Computed values

With ωB97X-D3(BJ), we obtain for gaseous IrCp(CO)(PMe3) (name: carbonyl(cyclopentadienyl)(trimethylphosphine)iridium) a zero-point energy of 5.710 eV.
Calculations on an ordered monolayer of the aminosilane C10H17NSi (O-H* + R-SiMe2(NMe2) → O-SiMe2R* + HNMe2, R = phenyl) on hydroxylated α-Al2O3(0001), with 15.3 bridging OH per nm² (2.04 molecules per nm², 2 per cell) with rev-vdW-DF2 yield a mean number of bonds to the surface of 1 per molecule and a mean bond length from the molecule's Si to the surface's O of 1.67 Å.